At the LAK on r2SCAN geometries level, an In atom (neighbours O at 2.01, 2.06, 2.07 and 2.13 Å; nearest metal In at 3.18 Å; 3.41 Å from the defect) at an O vacancy (charge +1; the missing O was bonded to 1 In, 1 Ga and 1 Zn; nearest metals In at 2.3 Å, Zn at 2.3 Å, Ga at 2.6 Å, Zn at 3.2 Å and Zn at 3.4 Å) in reduced-density amorphous InGaZnO₄ (ρ = 5.53 g cm⁻³) (remark: not checked against measurements; a learned potential made the glass; it may ionize in a larger cell; the isotropic part lacks core polarization) shows an isotropic ¹¹⁵In hyperfine coupling of 103 MHz, a principal ¹¹⁵In hyperfine value (smallest in size) of 101 MHz, a principal ¹¹⁵In hyperfine value (middle in size) of 103 MHz and a principal ¹¹⁵In hyperfine value (largest in size) of 106 MHz.